Task: estimate the PBEsol on HSE06 geometries result for the complex formed by a single vacancy and a single vacancy (V$_{\mathrm{Ge}}$–V$_{\mathrm{Ge}}$) in Ge (at the measured lattice, charge -2, spin 1, about C2h symmetry, nucleus: Ge with 3 Ge at 2.49 to 2.51 Å, 3.35 Å from the atom with the most spin, mean of 2 alike) (remark: the ground state is unsure; probably depends on the cell's size; the isotropic part lacks core polarization).
Answer: a$_{iso}$(⁷³Ge) -28.9 MHz and uniaxial part (A∥ − A$_{iso}$)/2 of the Ge-73 hyperfine tensor -0.75 MHz

Task: estimate the r2SCAN on HSE06 geometries result for a Ge atom occupying a N lattice site (Ge$_{\mathrm{N}}$) in β-Si$_{3}$N$_{4}$ (P6$_{3}$/m, #176) (charge 0, spin 1/2, on the N site with 3 Si at a mean 1.73 Å, about C3h symmetry, nucleus: Ge with 3 Si at 2.14 Å, part of the defect and with the most spin) (remark: this charge is never the stable one; the isotropic part lacks core polarization).
Answer: a$_{iso}$(⁷³Ge) -15.8 MHz and uniaxial part (A∥ − A$_{iso}$)/2 of the Ge-73 hyperfine tensor -36.0 MHz

Q: What does PBEsol on HSE06 geometries give for a B atom occupying a Ge lattice site (B$_{\mathrm{Ge}}$) in hexagonal GeO$_{2}$ (charge +1, spin 1, about C1 symmetry, nucleus: Ge with 4 O at 1.72 to 1.83 Å, 4.13 Å from the atom with the most spin) (remark: a lower, rearranged state exists; the isotropic part lacks core polarization)?
A: The a$_{iso}$(⁷³Ge) is 5.70 MHz and the uniaxial part (A∥ − A$_{iso}$)/2 of the Ge-73 hyperfine tensor is -0.07 MHz.

Task: estimate the DD-PBE0 on HSE06 geometries result for the complex formed by a C atom occupying a Si lattice site and a H interstitial (C$_{\mathrm{Si}}$–H$_{\mathrm{i}}$) in zinc-blende Si$_{0.5}$Ge$_{0.5}$ (an ordered alloy, charge 0, spin 1/2, about C3v symmetry, nucleus: Ge with 4 Si at 2.39 to 2.40 Å, 7.54 Å from the atom with the most spin, mean of 3 alike) (remark: the isotropic part lacks core polarization).
Answer: a$_{iso}$(⁷³Ge) -3.54 MHz and uniaxial part (A∥ − A$_{iso}$)/2 of the Ge-73 hyperfine tensor -0.31 MHz

Q: What does DD-PBE0 on HSE06 geometries give for a Ge atom occupying a Ti lattice site (Ge$_{\mathrm{Ti}}$) in anatase TiO$_{2}$ (charge +1, spin 1/2, about Cs symmetry, nucleus: Ge with 6 O at 1.83 to 1.97 Å, part of the defect, 1.97 Å from the atom with the most spin) (remark: the isotropic part lacks core polarization)?
A: The a$_{iso}$(⁷³Ge) is 6.88 MHz and the uniaxial part (A∥ − A$_{iso}$)/2 of the Ge-73 hyperfine tensor is 0.22 MHz.

Task: estimate the DD-PBE0 on HSE06 geometries result for the complex formed by a Ge atom occupying a Ga lattice site and the Ga vacancy (Ge$_{\mathrm{Ga}}$–V$_{\mathrm{Ga}}$) in beta-Ga$_{2}$O$_{3}$ (C2/m, #12) (charge -1, spin 1/2, on the Ga site with 4 O at a mean 1.84 Å and the Ga site with 4 O at a mean 1.84 Å, about Cs symmetry, nucleus: Ge with 6 O at 1.84 to 1.95 Å, part of the defect, 3.82 Å from the atom with the most spin) (remark: this charge is never the stable one; the isotropic part lacks core polarization).
Answer: a$_{iso}$(⁷³Ge) 0.22 MHz and uniaxial part (A∥ − A$_{iso}$)/2 of the Ge-73 hyperfine tensor -0.05 MHz

Task: estimate the PBEsol on HSE06 geometries result for the complex formed by a Ge atom occupying an In lattice site and a N atom occupying an O lattice site (Ge$_{\mathrm{In}}$–N$_{\mathrm{O}}$) in c-In$_{2}$O$_{3}$ (charge +1, spin 1/2, on the In site with 6 O at a mean 2.18 Å, about C1 symmetry, nucleus: Ge with 5 O at 1.93 to 1.99 Å and 1 N at 1.96 Å, part of the defect, 1.96 Å from the atom with the most spin) (remark: this charge is never the stable one; the isotropic part lacks core polarization).
Answer: a$_{iso}$(⁷³Ge) 17.9 MHz and uniaxial part (A∥ − A$_{iso}$)/2 of the Ge-73 hyperfine tensor 0.25 MHz

Task: estimate the PBEsol on HSE06 geometries result for the complex formed by a substitutional Ge dopant and a C interstitial (Ge$_{\mathrm{Si}}$–C$_{\mathrm{i}}$) in Si (charge -1, spin 1/2, about Cs symmetry, nucleus: Ge with 4 Si at 2.41 to 2.47 Å, part of the defect, 3.97 Å from the atom with the most spin) (remark: the isotropic part lacks core polarization).
Answer: a$_{iso}$(⁷³Ge) 0.02 MHz and uniaxial part (A∥ − A$_{iso}$)/2 of the Ge-73 hyperfine tensor 0.02 MHz

Q: What does DD-PBE0 on HSE06 geometries give for a Ge atom occupying a N lattice site (Ge$_{\mathrm{N}}$) in GaN (charge +2, spin 3/2, about C3v symmetry, nucleus: Ge with 4 Ga at 2.39 to 2.41 Å, part of the defect and with the most spin) (remark: the isotropic part lacks core polarization)?
A: The a$_{iso}$(⁷³Ge) is 19.0 MHz and the uniaxial part (A∥ − A$_{iso}$)/2 of the Ge-73 hyperfine tensor is -0.15 MHz.

Task: estimate the r2SCAN on HSE06 geometries result for the complex formed by a Ge atom occupying a Si lattice site and a Ge atom occupying a Si lattice site (Ge$_{\mathrm{Si}}$–Ge$_{\mathrm{Si}}$) in low quartz (SiO$_{2}$) (charge -1, spin 1/2, about C1 symmetry, nucleus: Ge with 4 O at 1.79 to 1.92 Å, part of the defect and with the most spin) (remark: this charge is never the stable one; the isotropic part lacks core polarization).
Answer: a$_{iso}$(⁷³Ge) -615 MHz and uniaxial part (A∥ − A$_{iso}$)/2 of the Ge-73 hyperfine tensor -11.2 MHz

Task: estimate the PBEsol on HSE06 geometries result for the complex formed by a Ge atom occupying a Si lattice site and the C vacancy (Ge$_{\mathrm{Si}}$–V$_{\mathrm{C}}$) in 4H-SiC (P6$_{3}$mc, #186) (4H polytype, charge -1, spin 1/2, on the hexagonal site of C and the hexagonal site of Si, about C1 symmetry, nucleus: Ge with 3 C at 1.99 to 2.02 Å, part of the defect, 2.97 Å from the atom with the most spin) (remark: the isotropic part lacks core polarization).
Answer: a$_{iso}$(⁷³Ge) -49.6 MHz and uniaxial part (A∥ − A$_{iso}$)/2 of the Ge-73 hyperfine tensor -3.21 MHz

Q: What does DD-PBE0 on HSE06 geometries give for the complex formed by a Ge atom occupying an Al lattice site and the O vacancy (Ge$_{\mathrm{Al}}$–V$_{\mathrm{O}}$) in α-Al$_{2}$O$_{3}$ (charge -2, spin 1/2, about C1 symmetry, nucleus: Ge with 2 O at 2.13 to 2.41 Å and 2 Al at 2.34 to 2.36 Å, part of the defect and with the most spin) (remark: the isotropic part lacks core polarization)?
A: The a$_{iso}$(⁷³Ge) is -428 MHz and the uniaxial part (A∥ − A$_{iso}$)/2 of the Ge-73 hyperfine tensor is -27.8 MHz.